First-principles data

formula; system; method; remark; log10 of the uptake rate on Co(0001) over that on HfO2 (250 °C)
pristine Co(0001) compared to a-HfO2 with a surface OH density of 6.7 per nm²; "initial uptake of MoO2Cl2 after the inhibitor (dimethylamino)trimethylsilane (100 Pa; a layer with a one-molecule gap in each cell wherever it stays), p_precursor = 10 Pa"; transition-state theory on optB88-vdW//r2SCAN+rVV10 (no better than guessing on published processes); "r2SCAN+rVV10 missed its lab check on sticking probabilities; first steps on ideal surfaces, not a film's selectivity; one patch of a glass that a learned potential made; this approach missed its lab check on selectivity; uptake on Co(0001) is rough"; 0.0